Crystal; Space group; System; Method; Result
wurtzite CdTe; P63mc; -1% uniaxial strain along [0001]; GGA-PBE; "E(ε) − E(0) 0.658 meV/atom; uniaxial stress (tension positive) -0.499 GPa"
Ge7Si; Pmm2, No. 25; under +2.25% shear between [100] and [010]; MACE-MPA-0 (machine-learned potential); "E(ε) − E(0) 1.101 meV/atom; shearing stress 0.682 GPa"